Simulation summary

r²SCAN gives Hf8 Os1 Ru3 Ti4 (I4/mmm, tetragonal) a density of 11.98 g/cm³, an average nearest-neighbor distance of 2.834 Å, a lattice constant a of 6.433 Å, a cell length c of 14.15 Å, a mean interatomic distance between ruthenium and its 8 nearest neighbouring atoms of 2.787 Å and a mean interatomic distance between osmium and its 8 nearest neighbouring atoms of 2.789 Å. HISS gives a neutral missing Zn atom (V_Zn) (next to 6 Sc, 3 Zn and 2 Zr) in Sc2 Zn2 Zr3 (R3m, rhombohedral) (28-atom simulation cell) a near-Fermi-level density of states (DOS, window half-width ≈ 0.4 eV) of 0.533 states/eV per atom. HISS+SOC predicts that a neutral Se antisite on the S site (Se_S) (site 2 of 5) in Pb5 S5 Se2 Sn2 (Cm, monoclinic) (42-atom simulation cell) has a calculated energy gap between occupied and unoccupied states of 0.188 eV. HSE06 predicts that a Ge dopant on a C site (Ge_C) (site 1 of 2) in C2 N4 Sr1 Zn1 (P2_1/m, monoclinic) (1 out of 8) has a calculated largest eigenvalue gap in the neighborhood of the Fermi level of 3.396 eV and a calculated energy gap between occupied and unoccupied states of 3.396 eV. HSE06 gives the (010) As1 Sc3 Te3 surface (P2_1/m, monoclinic) (9.9 Å thick film) (remark: doubtful: this k-mesh is coarse for a metal) a VBM depth below vacuum of 5.53 eV. rev-vdW-DF2 gives Mo2 Se6 W1 (Cm, monoclinic) an average volume per atom of 20.5 Å3/atom. HSE06 predicts that Ti3CN2 (Cmcm) has a near-Fermi-level density of states (DOS, window half-width ≈ 0.4 eV) of 0.284 states/eV per atom. PBEsol gives a neutral Pd vacancy in YPd2Al3 (P6/mmm) (54-atom cell, from the pure elements) a defect formation enthalpy ΔHf of 2.56 eV. r2SCAN+SOC predicts that ordered Cd0.4Zn0.6S0.4Se0.6 (Imm2, orthorhombic) has a hole effective mass (harmonic mean over directions) of 0.327 mₑ. r2SCAN+SOC predicts that an In dopant on a Zr site (In_Zr) in Si1 Zr2 (I4/mcm, tetragonal) (1 out of 16) has a near-Fermi-level density of states (DOS, window half-width ≈ 0.4 eV) of 0.566 states/eV per atom. PBEsol gives Ir2 La2 Pt4 Zn1 (C2/m, monoclinic) a near-Fermi-level density of states (DOS, window half-width ≈ 0.4 eV) of 0.783 states/eV per atom and a mixing energy relative to La2Pt6Zn and La2Ir6Zn in the P-3m1 structure of 58.12 meV/atom. mTASK gives a Sb dopant on a Se site (Sb_Se) (site 1 of 4) in ordered Mg0.25Cd0.75Se (P3m1, trigonal) (1 out of 16) (remark: doubtful: the moment doesn't fit the electron count, so bands are partly filled on this k-mesh) a M_tot per cell of 0.776 Bohr magnetons and a max. atomic spin moment ms of 0.222 Bohr magnetons. r2SCAN+D3(BJ) predicts that an In dopant on a Ge site (In_Ge) in Ge1 H2 K3 N1 O3 (P-1, triclinic) (1 out of 4) has a M_tot per cell of 1 Bohr magnetons and a max. atomic spin moment ms of 0.481 Bohr magnetons. rev-vdW-DF2 gives InGaAl2S4Se2 (Cm) a ΔHf of -0.83 eV/atom. HISS predicts that an isolated sheet of Br6 Li2 U1 (P-31c, trigonal) (1-layer) (remark: not the ground state) has a magnetization M of 0.22 Bohr magnetons per atom. HSE06+D3 predicts that At1 Hf1 N1 (Pmmn, orthorhombic) has a calculated electronic band gap of 1.93 eV.